When the band of the bend of OH bonded to Al (mixed with the Al-O stretch of OH bonded to Al; motion of the slab's own bonds; the higher in wavenumber of 2 such; one mode per cell) at the reacting site before the step O-H* + HfCl4 → O-HfCl3* + HCl on amorphous Al₂O₃ with 7.2 OH/nm² (1.1 nm² cell) is calculated with rev-vdW-DF2 (remark: such values missed their lab check in r2SCAN+rVV10; one small patch, and a learned potential made the glass; other bonds also changed, which the equation doesn't show), the ω_harm is 727 cm⁻¹.
When a bilayer of α-In2Se3-type In2Te3 (fourfold side down) in AbBcA AbBcA stacking (sites lettered from the bottom, anions in capitals) is calculated with optB86b-vdW (remark: not checked against measurements; rough, as the gap is nearly or fully closed; a layer's own planes slip at some shifts, so it may keep its form only by symmetry; sensitive to the choice of valence shells), the interlayer spacing d (between the facing atomic planes) is 4.091 Å.
When a B atom (bonded to 3 Cl, and to O of the surface) of intact adsorbed BCl3 on β-Si₃N₄(0001) slab terminated by 6.0 OH and 6.0 NH per square nanometer of surface (coverage 0.67 per nm²) is calculated with r²SCAN+rVV10 (remark: the surface is metastable, as it has a lower form; a bond of the surface opens), the shortest B–Cl bond length is 1.81 Å, the longest B–Cl bond length is 1.99 Å, the r(B_ads–O_surf) is 1.42 Å and the height relative to the topmost heavy atom of the surface before adsorption is 1.3 Å.
When scission of the silicon–oxygen bond of Si(OH)₃-OC₂H₅, a cluster model of deposited SiO₂, by OH⁻ in water (3 further explicit waters, etchant at 1 mol/L, associative path) is calculated with ωB97M-V/SMD//B3LYP-D4 (remark: this method missed its lab check), the gas-phase electronic contribution to ΔG‡ at 25 °C is 45.4 kJ mol⁻¹, the contribution of implicit solvation to the free energy of activation at 25 °C is 6.2 kJ mol⁻¹, the contribution of the zero-point energy change to the free energy of activation at 25 °C is -5.4 kJ mol⁻¹, the thermal enthalpy term ΔH‡_therm of the Gibbs energy of activation at 25 °C is -1.8 kJ mol⁻¹ and the contribution of the entropy of activation to ΔG‡ at 25 °C (−TΔS‡) is 3.9 kJ mol⁻¹.
When the etch step (*Ge)Ge(OH)3 + H2O(g) → *GeH + Ge(OH)4(g) (H2O breaking the last Ge-Ge back bond) on H-terminated Ge(111) (one H per surface Ge atom) (1.25 nm² cell) is calculated with HSE06-D3(BJ)//r²SCAN+rVV10 (remark: not checked against measurements), the energy change on adsorption of the intact reactant (negative if bound) is -0.48 eV, the relative energy of the separated products (separated reactants = 0) is 0.56 eV, the ΔE (separated reactants → adsorbed products) is 0.22 eV and the desorption energy of the gas-phase product is 0.33 eV.
We ran r2SCAN meta-GGA on the B_C–Mg_Si pair in 4H-SiC (in its lowest form at each charge) (remark: not checked against measurements) and found that its lowest of the three principal elastic dipole components, charge -2, Fermi level pinned to the VBM (positive = lattice dilation) is 14.8 eV, its intermediate principal component of the defect elastic dipole in charge state -2, Fermi energy at the valence-band maximum, positive for a defect that expands the host is 19.0 eV and its P1 in the -2 charge state for EF = Ev (elastic dipole principal values ordered P1 ≥ P2 ≥ P3, positive for dilatation of the crystal) is 19.0 eV.
We ran HSE06 hybrid DFT on a Si vacancy decorated with 3 H atoms near the interface of SiO₂ on Si-strained Si₀.₇₅Ge₀.₂₅(001) (3.5 Å into the Si0.75Ge0.25 from interface 1) (remark: one site in one model; a nearby site is lower; a lower state of another sort isn't counted; not checked against measurements) and found that its E_bind(3 H) referenced to free atoms, positive for binding, q = +1 for both initial and final states is 9.18 eV and its Eb(3 H), free-atom reference, positive if bound, EF at EC(Si₀.₇₅Ge₀.₂₅) is 8.72 eV.
We ran DD-RSH-CAM on Pdᵢ in tetragonal PbTiO₃ (space group P4mm) (remark: a lower state may be missing; less sure for a partly filled d or f shell; a charge may not be stable; this method missed its lab check) and found that its (2+/3+) CTL above the VBM is 0.25 eV and its (2+/3+) CTL below the CBM is 3.61 eV.
We ran r2SCAN meta-GGA on an O atom (bonded to 2 Ga and 1 Zn; 3.05 Å from the defect) at an O vacancy (charge 0; the missing O was bonded to 2 Ga and 1 Zn; nearest metals Ga at 1.3 Å, Ga at 1.5 Å, Zn at 3.1 Å, Ga at 3.9 Å and In at 3.9 Å) in low-density amorphous structure of InGaZnO₄ at 5.24 grams per cubic centimetre (remark: not checked against measurements; a learned potential made the glass; with the core hole its sign may differ) and found that its initial-state O 1s binding energy relative to the average for oxygen in the defect-free film is -0.17 eV and its change in the atom's initial-state O 1s binding energy on introducing the defect is -0.15 eV.
When the Al_Si–As_Si pair in α-quartz SiO₂ (in its lowest form at each charge) is calculated with HSE06 hybrid DFT (remark: not checked against measurements), the algebraically smallest eigenvalue of Pij, the elastic dipole tensor, in the 0 charge state (positive if the crystal expands) is -1.5 eV, the intermediate eigenvalue of the elastic dipole tensor in charge state 0 (positive for lattice expansion) is 0.7 eV and the maximum eigenvalue of the elastic dipole tensor Pij for q = 0 (positive = expansive) is 2.7 eV.
We ran r2SCAN meta-GGA on K diffusion by exchange with a vacancy in Nb₂N (space group P3̄1m) (on Nb's site, paired with a vacancy of Nb) (remark: not checked against measurements) and found that its solute–vacancy binding enthalpy at 0 K (positive when the pair is bound) is 1.66 eV.
We ran r²SCAN+rVV10 on a perovskite cell of 8 BaTiO₃ units with 1 of its barium atoms replaced by cadmium (stress-free, space group Cm, pseudocubic axes a ≤ b ≤ c) (remark: not checked against measurements; functionals give different space groups; the cell is polar, so this may be a frozen ferroelectric's response; includes local shifts around the defects) and found that its ionic polarisation (point-charge model, formal valences) is 28.3 μC/cm2.
When the TS of the protolysis PtF₆(g) + HBr(g) → PtBrF₅(g) + HF(g) (triplet path, step 2 of 2) is calculated with ωB97X-D3(BJ), the H–F distance (bond formed in the reaction) is 0.95 Å and the H-F MBO (bond formed on reaction) is 0.89.
When Al(CH₂CHCH₂)(N(CH₃)₂)2* on Al-terminated Ni₂Al₃(101̄1) is calculated with rev-vdW-DF2, the d_min(Al_ads-Al_surf) is 2.77 Å, the shortest C–Al bond length between adsorbate and surface is 2.02 Å, the shortest N–Al bond length between adsorbate and surface is 2.06 Å, the intra-adsorbate Al–C bond length is 1.96 Å, the maximum C–C bond distance in the adsorbate is 1.56 Å and the longest Al-N bond length in the adsorbate is 1.98 Å.
We ran RPBE ΔSCF on r²SCAN+rVV10 geometries on an O atom (bonded to C and Si) of intact adsorbed Si(OEt)4 on bare cubic TaN(100), distorted (coverage 0.65 per nm²) (remark: not checked against measurements; the thin slab distorts; the surface is metastable, as it has a lower form; the slab is probably too thin, so it may be 0.4 eV off; the hole is probably overscreened in this small cell) and found that its core-level O 1s binding-energy shift (relative to O bonded to C and Si in gaseous Si(OEt)4, after adding the adsorbate-free surface's work function) is -0.87 eV.
When Sn on Sb's site in Al8SbAs7 (space group F-43m) (an ordered alloy, with the pure elements as reservoirs) is calculated with r²SCAN with HSE06 band edges (remark: not checked against measurements), the formation energy (EF = Eg/2) is 1.82 eV and the energetically most favorable charge state, Fermi level halfway between VBM and CBM is -1 e.
When NH₂NH(ads) → NHNH(ads) + H(ads) on the Rh(100) surface is calculated with harmonic transition-state theory on optB88-vdW//rev-vdW-DF2 (remark: the same calculation in rev-vdW-DF2 missed its lab check on barriers), the log10(k1/s⁻¹), forward step, T = 200 °C is 7.4, the log10(k1/s⁻¹), forward step, T = 300 °C is 8.4, the log10(k1/s⁻¹), forward step, T = 400 °C is 9.1 and the log10 of the reverse reaction rate per site in s⁻¹ at unit coverages and 300 °C is 0.9.
When (0001)-oriented wurtzite Al₀.₈₆B₀.₁₄N between shorted (111)-oriented rhodium electrodes (8 cation planes thick, ordered alloy with zigzag chains of the rarer cation, fcc Rh strained to fit the film, abrupt single-domain model) is calculated with r²SCAN+rVV10 (remark: this method missed its lab check; includes any change in the interface's bonding), the change in electron Schottky barrier height on polarization reversal (P away from minus toward the electrode) is 0.91 eV and the effective screening length is 0.030 Å.
We ran rev-vdW-DF2 on atomic V on single-layer graphene (isolated adatom) (remark: the same calculation in r2SCAN+rVV10 missed its lab check on metal adatoms; a closer site of lower spin may have been missed) and found that its atomic adsorption energy with respect to the isolated atom (negative means binding) is -1.321 eV.
We ran PBEsol on rescaled r²SCAN geometries on an isolated [010] nanowire with a diameter of 0.61 nm, made of Ru₂Si (space group Pnma) (9 atoms per repeat, as Ru6Si3) and found that its maximum magnetic moment per atomic site is 1.01 μ_B, its minimum local magnetic moment (negative if antiparallel to the largest) is -0.01 μ_B and its sum of local magnetic moments per 9-atom cell is 2.78 μ_B.
When a Ga atom (bonded to 4 O; 3.47 Å from the defect) at interstitial H (charge +1; as a hydroxyl; nearest metals Ga at 2.4 Å, Zn at 2.5 Å, Ga at 2.6 Å, Ga at 3.0 Å and Ga at 3.1 Å) in amorphous gallium-zinc oxide (2:1 Ga:Zn) is calculated with r2SCAN meta-GGA (remark: not checked against measurements; a learned potential made the glass; without the cell's charged background, about 0.2 eV higher per unit of positive charge; with the core hole its sign may differ), the initial-state Ga 1s binding energy relative to the average for gallium in the defect-free film is 0.01 eV and the change in the atom's initial-state Ga 1s binding energy on introducing the defect is 0.07 eV.
We ran r²SCAN on HSE06 geometries on Cl on O's site next to Ge on Zr's site in monoclinic ZrO2 (space group P21/c) (charge 0, spin 1/2, on the O site with 3 Zr at a mean 2.09 Å, about C1 symmetry, nucleus: O with 3 Zr at 2.11 to 2.19 Å, 2.49 Å from the atom with the most spin) (remark: this charge is never the stable one; in a test radical the isotropic part was over 25% off the all-electron value) and found that its isotropic part of the ¹⁷O hyperfine tensor is -34.4 MHz and its ¹⁷O dipolar hyperfine coupling T (A∥ = a_iso + 2T) is -5.86 MHz.
We ran r²SCAN on HSE06 geometries on the Y_Hf–Hᵢ pair in zircon-type HfSiO₄ (charge +1, spin 1/2, about C1 symmetry, nucleus: O with 1 Si at 1.60 Å and 2 Hf at 2.12 to 2.26 Å, 2.63 Å from the atom with the most spin) (remark: in a test radical the isotropic part was over 25% off the all-electron value) and found that its isotropic part of the ¹⁷O hyperfine tensor is -4.77 MHz and its ¹⁷O dipolar hyperfine coupling T (A∥ = a_iso + 2T) is -9.12 MHz.
When an N vacancy with added H and F near the interface of Si3N4 on the polar faces of GaN (1.4 Å into the GaN from interface 1, the Ga face, (0001), of GaN against Si3N4) is calculated with HSE06 hybrid DFT (remark: one site in one model; a lower state of another sort isn't counted; not checked against measurements), the binding energy (positive if bound) relative to a free H atom and a free F atom (Fermi level at the CBM of GaN) is 6.10 eV.